hexagonal AlIrMn [P63/mmc] by the learned potential PET-OMATPES, at its own relaxed structure and not DFT's => MLIP-relaxed volume 14.28 Å³ per atom, ML-potential energy of formation for structures optimised with the same potential -0.676 eV per atom, formation energy with respect to competing phases, with relaxations and energies from the same ML interatomic potential 51 meV/atom
cubic Al2BeS4 [Fd-3m] by DD-RSH-CAM => calculated bandgap difference (lowest direct − fundamental, DD-RSH-CAM) 0.04 eV
monoclinic (C2H6O)2(Cl2) [C2/m] by r2SCAN+D4 => ρ 1.34 g cm⁻³, energy above the convex hull of competing phases 268 meV/atom
SrTa2O6 [Pnma] by r2SCAN+rVV10 => calculated VBM–CBM gap 3.86 eV [measured: band gap = 4.4 eV (orthorhombic)]